{"compound": "tetragonal ordered GaP0.875Sb0.125", "space_group": "I-42m", "method": "GGA-PBEsol", "formation enthalpy [eV atom⁻¹]": -0.3}